DFT results

Calculations on BaFeNiAs2 in I-4m2 with DFT (PBE) yield a ρ of 6.51 g/cm³, an E$_{hull}$ (compound itself excluded from the hull) of -15 meV/atom, an E$_{coh}$ of 4.14 eV per atom and an electronic DOS g(E$_{F}$) of 0.62 per eV per atom. In experiments on MnBe2 (P63/mmc), the density is 4.494 g/cm³ (X-ray density). Calculations on MnBe$_{2}$ in No. 194 with DFT (PBE) yield a ρ of 4.75 g/cm³, an E$_{hull}$ (compound itself excluded from the hull) of -101 meV/atom, an E$_{coh}$ of 4.04 eV per atom and an electronic DOS g(E$_{F}$) of 0.50 per eV per atom. Calculations on Be$_{6}$Fe$_{2}$O$_{9}$ in No. 8 with r2SCAN+U yield a ρ of 3.59 g/cm³. Calculations on Li$_{3}$Cr$_{2}$MoO$_{6}$ in No. 12 with r2SCAN+rVV10 yield a ρ of 4.91 g/cm³, an E$_{hull}$ (compound itself excluded from the hull) of 61 meV/atom and an E$_{coh}$ of 5.25 eV per atom. With r2SCAN meta-GGA, we obtain for CsAuO$_{2}$ in No. 63 a ρ of 6.09 g/cm³ and an E$_{coh}$ of 3.34 eV per atom. Calculations on Rb$_{2}$CuF$_{4}$ in No. 64 with DFT (PBE) yield a ρ of 4.01 g/cm³, an E$_{hull}$ (compound itself excluded from the hull) of -23 meV/atom and an E$_{coh}$ of 3.65 eV per atom. With DFT (PBE), we obtain for Hf2Ir6B7 in P-3 a ρ of 15.21 g/cm³, an E$_{hull}$ (compound itself excluded from the hull) of 12 meV/atom, an E$_{coh}$ of 7.25 eV per atom and an electronic DOS g(E$_{F}$) of 0.16 per eV per atom. Calculations on SrSnN$_{2}$ in No. 61 with r2SCAN meta-GGA yield a ρ of 5.68 g/cm³, an E$_{hull}$ (compound itself excluded from the hull) of 17 meV/atom and an E$_{coh}$ of 4.13 eV per atom. With DFT (PBE), we obtain for Zr4Ru4Rh3As6 in I4/mmm a ρ of 9.19 g/cm³, an E$_{coh}$ of 5.83 eV per atom and an electronic DOS g(E$_{F}$) of 0.52 per eV per atom. Calculations on Hf$_{7}$O$_{4}$N$_{6}$Cl$_{2}$ in No. 164 with DFT (PBE) yield a ρ of 9.08 g/cm³, an E$_{hull}$ (compound itself excluded from the hull) of 126 meV/atom and an E$_{coh}$ of 6.99 eV per atom. Calculations on RbPaSe$_{3}$ in No. 62 with r2SCAN+rVV10 yield a ρ of 5.76 g/cm³, an E$_{hull}$ (compound itself excluded from the hull) of 18 meV/atom and an E$_{coh}$ of 4.73 eV per atom. With r2SCAN meta-GGA, we obtain for HfFe$_{3}$B$_{2}$ in No. 191 a ρ of 9.64 g/cm³, an E$_{hull}$ (compound itself excluded from the hull) of 218 meV/atom, an E$_{coh}$ of 5.77 eV per atom and an electronic DOS g(E$_{F}$) of 0.50 per eV per atom. With r2SCAN+U+rVV10, we obtain for Ag7Fe2O2Cl9 in Immm a ρ of 5.20 g/cm³, an E$_{hull}$ (compound itself excluded from the hull) of 40 meV/atom and an electronic DOS g(E$_{F}$) of 0.17 per eV per atom. With r2SCAN+rVV10, we obtain for chlorine difluoride (ClF$_{2}$) in No. 2 a ρ of 2.48 g/cm³ and an E$_{coh}$ of 1.64 eV per atom. Calculations on Rb$_{4}$Cu$_{4}$Br$_{8}$Cl$_{3}$ in No. 65 with r2SCAN+rVV10 yield a ρ of 4.41 g/cm³, an E$_{hull}$ (compound itself excluded from the hull) of 13 meV/atom, an E$_{coh}$ of 3.06 eV per atom and an electronic DOS g(E$_{F}$) of 0.21 per eV per atom. With r2SCAN+D4, we obtain for C3H3S2Br in Fmm2 a ρ of 1.97 g/cm³ and an E$_{hull}$ (compound itself excluded from the hull) of 154 meV/atom.